Simulation summary

Au3 Cu8 Sc1 (space group #156) was studied in r2SCAN, where its reflectance at 450 nm equals 60 %, its reflectance at 550 nm equals 57 %, its reflectance at 633 nm equals 60 % and its reflectance at 650 nm equals 61 %. Within r2SCAN, P5 Sc1 Zr4 (space group #139) is found to have a reflectance at 450 nm of 38 %, a reflectance at 550 nm of 36 %, a reflectance at 633 nm of 35 % and a reflectance at 650 nm of 35 %. Within r2SCAN, Ga12 Ge1 Y4 (space group #229) is found to have a reflectance at 450 nm of 68 %, a reflectance at 550 nm of 71 %, a reflectance at 633 nm of 72 % and a reflectance at 650 nm of 72 %. Within r2SCAN, Hf1 In1 Mg1 Zr1 (space group #129) is found to have a reflectance at 450 nm of 58 %, a reflectance at 550 nm of 61 %, a reflectance at 633 nm of 60 % and a reflectance at 650 nm of 60 %.